First-principles data

Task: estimate the DFT-PBEsol result for Ba2Cu2O3S [Fmmm, #69].
Answer: average volume per atom 17.1 Å^3/atom